{"compound": "InGaZnO₄ in a low-density amorphous state at 5.53 g/cm³", "system": "O atom (bonded to 1 In, 2 Ga and 1 Zn; 2.93 Å from the defect) at an O vacancy holding two H (charge 0; as two H on metals; the missing O was bonded to 1 In and 2 Ga; nearest metals Ga at 1.6 Å, In at 2.2 Å, Ga at 2.5 Å, Zn at 2.9 Å and Ga at 3.6 Å)", "method": "r2SCAN", "remark": "not checked against measurements; a learned potential made the glass; with the core hole its sign may differ", "initial-state contribution to the O 1s binding energy shift from the average over O atoms in the defect-free film [eV]": 0.22, "O 1s binding energy shift without final-state effects, relative to the same atom in the absence of the defect [eV]": -0.17}
{"compound": "the transition state in the aqueous cleavage of the Sn-O bond of Sn(OH)3-OSn(OH)2CH3 (a cluster model of a tin-oxo resist) by acid hydrolysis with H3O⁺", "system": "3 further explicit waters, etchant at 1 mol/L, hydrolysis; at this point: Sn-O breaks", "method": "B3LYP-D4/C-PCM", "internuclear distance of the scissile Sn–O bond to the leaving group [Å]": 3.103, "imaginary frequency (absolute value) [cm^-1]": 90}
{"compound": "the reaction CH2NH2* → CHNH2* + H* on Al-terminated RuAl(100)", "method": "harmonic transition-state theory on rev-vdW-DF2", "remark": "this method missed its lab check on barriers", "log10 of the forward rate constant in s⁻¹ at 200 °C": -2.6, "log10 of the forward rate constant in s⁻¹ at 300 °C": 0.3, "log10 of the forward rate constant in s⁻¹ at 400 °C": 2.3, "log10 of the reverse rate constant in s⁻¹ at 300 °C, per site at unit coverages": 9.0}
{"compound": "cobalt metal", "space_group": "Fm3̄m, #225", "system": "freestanding 0.73-nm-diameter nanowire oriented along the [100] direction, 14 atoms/cell", "method": "RPBE on rescaled PBEsol geometries", "remark": "this method missed its lab check on elements' work functions", "work function Φ [eV]": 3.93}
{"compound": "the reaction Al(iPr-amd)Cl* → AlCl* + iPr-amd* on Al-terminated θ-CuAl2(001)", "system": "iPr-amd: N,N'-diisopropylacetamidinate", "method": "r2SCAN+rVV10//rev-vdW-DF2", "remark": "this method puts whole depositions too far uphill", "reaction energy for separately adsorbed reactants and products [eV]": 0.33}
{"compound": "a-TiO₂ with a surface OH coverage of 4.1 per nm²", "system": "reaction O-H* + Ru(EtCp)2 → O-Ru(EtCp)* + EtCpH (Ru(EtCp)2 = bis(ethylcyclopentadienyl)ruthenium) at a full inhibitor layer of 3-hexyne (bound by hexyne + H* → C6H11*; 2.7 per nm²), supercell area of 1.46 nm²", "method": "optB88-vdW//r2SCAN+rVV10", "remark": "not checked against measurements; an unconfirmed saddle; one patch of a glass that a learned potential made", "energy of the transition state with respect to the separated reactants [eV]": 2.26, "reaction barrier from the adsorbed state [eV]": 3.18, "ETS(inhibited) − ETS(uninhibited), each at its best site [eV]": 2.24}
{"compound": "gas-phase dissociative ionization e⁻ + AlMe2(PH3) → AlMe(PH3)⁺ + CH3 + 2 e⁻", "method": "r2SCAN-D4//ωB97X-D3(BJ)", "remark": "not checked against measurements", "thermochemical reaction threshold ΔE(0 K) [eV]": 8.73}
{"compound": "α-cristobalite SiO₂(101) with 4.9 single Si-OH groups per nm²", "system": "reaction Hf-O-H* + ZnEt2 → Hf-O-ZnEt* + C2H6 (next cycle's ligand exchange; following O-H* + HfCl4 → O-HfCl3* + HCl and then O-HfCl3* + H2O → O-HfCl2(OH)* + HCl and then O-HfCl2(OH)* + H2O → O-HfCl(OH)2* + HCl and then O-HfCl(OH)2* + H2O → O-Hf(OH)3* + HCl; the grafted Hf is bonded to one O and one OH of the surface), surface supercell of 1.63 nm²", "method": "transition-state theory on ωB97M-V//r2SCAN+rVV10", "remark": "r2SCAN+rVV10 missed its lab check on barriers", "log k (base 10, s⁻¹) referenced to the adsorbed state, T = 300 °C": 5.0, "log k (base 10, s⁻¹) referenced to the adsorbed state, T = 400 °C": 6.2}
{"compound": "HfO₂/SiO₂ bilayer on (001)-oriented Si₀.₇₅Ge₀.₂₅ epitaxially strained to the Si lattice", "system": "Si atom (bonded to 1 O at 1.64 Å and 3 Si at 2.32 to 2.40 Å; 0.6 Å into the Si0.75Ge0.25 from the Si0.75Ge0.25/SiO2 interface at the channel's lower face) in a stack", "method": "HSE06", "remark": "one small model of the interface; the alloy is an ordered stand-in", "Si IAO charge (ground state) [e]": 0.58}
{"compound": "Cl₂ on Si(111) terminated by one CH₃ group per surface Si atom", "system": "molecular adsorption, coverage 0.87 nm⁻²", "method": "r2SCAN+rVV10", "remark": "the gap nearly closes, so it's sensitive to the cell and method", "deformation energy of the surface [eV]": 0.00, "ΔE_def of the adsorbate [eV]": 0.01, "interaction energy between the distorted adsorbate and distorted surface [eV]": -0.21, "non-local van der Waals contribution to the adsorption energy [eV]": -0.12, "ΔZPE of adsorption [eV]": 0.00, "highest harmonic wavenumber of the adsorbate [cm^-1]": 356}
{"compound": "amorphous indium gallium zinc oxide with an atomic ratio of In:Ga:Zn = 2:2:1", "system": "O atom (bonded to 2 Ga and 1 Zn; 3.61 Å from the defect) at interstitial H (charge -1; as H on metal; nearest metals Zn at 1.6 Å, In at 2.3 Å, In at 2.6 Å, Ga at 3.4 Å and In at 3.6 Å)", "method": "HSE06 on r2SCAN geometries", "remark": "such values missed their lab check; a learned potential made the glass; usually not the lowest form at this charge", "¹⁷O quadrupole coupling constant (C_Q) [MHz]": 5.18}
{"compound": "reaction Si(CF₃)Cl₃(g) + e⁻ → Si(CF₃)Cl₂⁻(g) + Cl(g)", "method": "PBE0-D3(BJ)//ωB97X-D3(BJ)", "remark": "not checked against measurements", "thermochemical reaction threshold ΔE(0 K) [eV]": 1.73}
{"compound": "reactant complex (RC) of the protolysis NbBr₅(g) + HCOOH(g) → Nb(HCOO)Br₄(g) + HBr(g)", "system": "singlet state", "method": "ωB97X-D3(BJ)", "distance between the Nb and Br atoms whose bond is broken in the reaction [Å]": 2.55, "Mayer bond order of the Nb–Br bond broken in the reaction": 0.95, "distance between the H and O atoms whose bond is broken in the reaction [Å]": 0.99, "Mayer bond order of the H–O bond broken in the reaction": 0.87, "Nb–O distance (bond formed in the reaction) [Å]": 2.26, "niobium-oxygen bond order from Mayer analysis for the bond that the reaction forms": 0.31}
{"compound": "monoclinic HfO2", "space_group": "P21/c", "system": "vacancy of O, charge -2, spin 1, on the O site with 4 Hf at a mean 2.20 Å, about C1 symmetry, nucleus: Hf with 7 O at 2.06 to 2.24 Å, 3.42 Å from the atom with the most spin", "method": "PBEsol on HSE06 geometries", "remark": "hardly checked against measurements for such a metal; the ground state is unsure; the orbital term is left out, and may be large; the isotropic part lacks core polarization", "isotropic hyperfine coupling constant of ¹⁷⁷Hf [MHz]": 11.4, "axial part (A∥ − A_iso)/2 of the ¹⁷⁷Hf hyperfine tensor [MHz]": -0.48}
{"compound": "O_i at the asymmetric 86° GB (8 9̄ 1 5)/(4 3̄ 1̄ 1̄5), hcp Ru", "system": "MLIP stability rank 89/143 (rank 1 most stable), solute coverage 0.97 atoms/nm²", "method": "PBEsol + Landauer transport", "remark": "the same calculation in r2SCAN missed its lab check on pure metals' clean boundaries; may depend on the cell's size", "segregation-induced change in GB specific resistance [fΩ m²]": 0.059, "RA product [fΩ m²]": 0.874, "average probability that an electron coming from the (8 9̄ 1 5) grain is reflected [%]": 56.0, "average probability that an electron coming from the (4 3̄ 1̄ 1̄5) grain is reflected [%]": 61.6, "Landauer G/A [×10¹⁵ S/m²]": 0.6726}
{"compound": "Y₂Ni₂Sn", "space_group": "Immm, #71", "system": "r2SCAN-relaxed structure, a < b < c", "method": "HSE06 + Boltzmann transport with a constant relaxation time", "remark": "the same calculation in r2SCAN missed its lab check on Hall coefficients for a constant mean free path; a component's sign depends on the scattering that is assumed", "295 K ordinary Hall coeff. (low field, B along a, − for electrons, + for holes) [×10⁻¹⁰ m³/C]": -5.73, "low-field ordinary Hall constant at 295 K for a field applied along the b direction (positive if hole-like) [×10⁻¹⁰ m³/C]": -4.32, "ordinary part of the weak-field Hall coefficient at 295 K for H//c (RH < 0 if electron-like) [×10⁻¹⁰ m³/C]": -1.54, "low-field ordinary Hall constant at 295 K, averaged over field directions (positive if hole-like) [×10⁻¹⁰ m³/C]": -3.87}